* InGaZnO₄ (amorphous, surface OH: 6.9 nm⁻²), band of the bend of OH bonded to Ga and In (the highest in wavenumber of 3 such; one mode per cell) at the reacting site after the step O-H* + O-SiH2(NEt2)* → (O)2SiH2* + HNEt2 (earlier: SiH2(NEt2)2 binds at O-H and loses NEt2 as HNEt2), simulation cell of 1.2 nm²: rev-vdW-DF2 (remark: such values missed their lab check in r2SCAN+rVV10; one small patch, and a learned potential made the glass; the product may have lower forms) wave number (harmonic) 1064 cm⁻¹
* α-cristobalite SiO₂(101) slab bearing 4.9 single silanols (≡Si-OH) per square nanometer of surface, band of the C-H stretch of CH2 bonded to two C (mixed with the symmetric C-H stretch of CH2 bonded to two C; one mode per cell) at the reacting site after the step O-H* + Ir(EtCp)(cod) → O-Ir(cod)* + EtCpH (cod = 1,5-cyclooctadiene), simulation cell of 1.6 nm²: DFT (PBEsol) (remark: such values missed their lab check in r2SCAN+rVV10; another conformer than in r2SCAN+rVV10; the product may have lower forms) wave number (harmonic) 2925 cm⁻¹
* (0001)-oriented β-Si₃N₄ with 6.0 NH₂ and 6.0 NH surface species per nm², band of the symmetric N-H stretch of hydrogen-bonded NH2 bonded to Si (one mode per cell) at the reacting site after the step Ru(dmbd)(CO)3 → Ru(dmbd)(CO)2* + CO (dmbd = 2,3-dimethylbutadiene), simulation cell of 1.5 nm²: rev-vdW-DF2 (remark: such values missed their lab check in r2SCAN+rVV10; the product may have lower forms) wave number (harmonic) 3425 cm⁻¹
* OH-covered monoclinic HfO₂(-111) (2.3 terminal OH nm⁻², 2.3 bridging OH nm⁻²), band of the Al-O stretch of O bonded to Al and two Hf (mixed with the skeletal bend at Hf bonded to six O; one mode per cell) at the reacting site after the step O-H* + AlEt3 → O-AlEt2* + C2H6, simulation cell of 1.3 nm²: r²SCAN+rVV10 (remark: such values missed their lab check in r2SCAN+rVV10; the product may have lower forms) wave number (harmonic) 766 cm⁻¹, harmonic vibrational frequency upon H-to-D isotopic substitution 776 cm⁻¹
* hydroxylated α-Al₂O₃(0001) surface with 15.3 bridging OH groups per nm², band of the skeletal bend at CH bonded to two C and Ru (mixed with the antisymmetric Ru-C stretch of CH bonded to two C and Ru; one mode per cell) at the reacting site after the step O-H* + Ru(EtCp)2 → O-Ru(EtCp)* + EtCpH, simulation cell of 1.4 nm²: DFT (PBEsol) (remark: such values missed their lab check in r2SCAN+rVV10; the product may have lower forms) wave number (harmonic) 564 cm⁻¹
* clean Si(111)-2×2 with adatoms, band of the antisymmetric As-H stretch of AsH2 bonded to Si (one mode per cell) at the reacting site after the step AsH3(g) → AsH2* + H* (at an adatom and the nearest rest atom (bare Si and bare Si)), simulation cell of 1.5 nm²: r²SCAN+rVV10 (remark: the product may have lower forms) wave number (harmonic) 2178 cm⁻¹, anharmonic frequency (Morse estimate) 2101 cm⁻¹, harmonic vibrational frequency upon H-to-D isotopic substitution 1551 cm⁻¹